Calculated properties

crystal & space group & functional & height above the crystal of the lowest other structure that a search finds [meV per atom] \\
\hline
orthorhombic NiPtW & No. 44 & a search for other structures (r²SCAN, from learned potentials' guesses) & 4 \\
monoclinic F$_5$InSn & No. 15 & a search for other structures (HSEsol, from learned potentials' guesses) & -17 \\
tetragonal CaO$_2$Y & No. 129 & a search for other structures (r²SCAN, from learned potentials' guesses) & 20 \\
InAlCl4 & Pnma & a search for other structures (HSEsol, from learned potentials' guesses) & -6 \\